DFT results

Task: estimate the DFT (LDA) result for BeAg₂SiS₄ (space group No. 82).
Answer: computed band gap 2.0 eV

Task: estimate the DFT (LDA) result for NbV3Pd8 (space group C2/m) (remark: doubtful: it includes the strain energy of another functional's geometry).
Answer: enthalpy of formation -0.3 eV atom⁻¹